[r²SCAN] tetragonal SrInN (#129): volume = 20.8 Å³ per atom
[SevenNet-0 (machine-learned potential)] monoclinic AgAl2O3Cl (#8) (remark: without LO-TO splitting): highest zone-center phonon = 848 cm⁻¹
[PET-OMAD-S+D3(BJ) (machine-learned potential)] monoclinic HgSb2Se2Cl2 (#12), +2.4% (001) biaxial strain: volume = 25.6 Å³ per atom
[r²SCAN] tetragonal BaCoNiAs2 (#119), keeping the BaCoNiP2 lattice: mean distance to the nearest neighbour = 2.488 Å, mean distance from the As site to its 4 nearest neighbours = 2.294 Å
[GGA-PBEsol] orthorhombic W3V (#63), keeping the Nb3V lattice: mean distance to the nearest neighbour = 2.740 Å, mean distance from the W site to its 14 nearest neighbours = 2.959 Å
[LDA] SnGe3Si6 (Imm2) (remark: without LO-TO splitting): highest zone-center phonon = 483 cm⁻¹
[r2SCAN+D3(BJ)+SOC] tetragonal ZrAgGe2 (#129): density of states within about 0.2 eV of the Fermi level = 0.393 states/eV per atom
[r²SCAN] tetragonal MnCu2Ga (#123) (remark: not the ground state): formation energy = -0.10 eV per atom
[HSE] tetragonal Cr2Sn (#139): density of states within about 0.2 eV of the Fermi level = 0.513 states/eV per atom, mean Fermi velocity = 4.410 10⁵ m/s, shear modulus (Hill average) = 106.4 GPa, Young's modulus (Hill average) = 270.2 GPa, elastic constant C11 = 361.4 GPa, elastic constant C12 = 101.4 GPa
[r²SCAN] tetragonal Mg2ZnCdS4 (#82): mean electronic relative permittivity = 4.515, long-wavelength refractive index (mean over directions) = 2.125, birefringence (extraordinary less ordinary index) = 0.010
[r²SCAN] tetragonal Pt2Al3 (#139): density of states within about 0.2 eV of the Fermi level = 0.230 states/eV per atom, Drude plasma energy (mean over directions) = 6.558 eV, Drude plasma energy (in the basal plane) = 7.706 eV, Drude plasma energy (along c) = 3.200 eV, resistivity times mean free path, ρλ (mean over directions) = 12.87 10⁻¹⁶ Ω m², resistivity times mean free path, ρλ (in the basal plane) = 9.287 10⁻¹⁶ Ω m²
[r²SCAN] tetragonal InGa2P3 (#119), -2.4% (001) biaxial strain: volume = 21.4 Å³ per atom
[r²SCAN] cubic Rb3InH6 (#225), keeping the Rb3RhH6 lattice (remark: without LO-TO splitting): highest zone-center phonon = 1685 cm⁻¹
[GGA-PBEsol] rhombohedral In5N3Sb2 (#166), keeping the In5N3As2 lattice (remark: without LO-TO splitting): highest zone-center phonon = 434 cm⁻¹
[GGA-PBEsol] BeCd4S5 (I-4) (remark: without LO-TO splitting): highest zone-center phonon = 499 cm⁻¹
[HSE12] tetragonal Mg2PbSiSb4 (#82): calculated band gap = 0.86 eV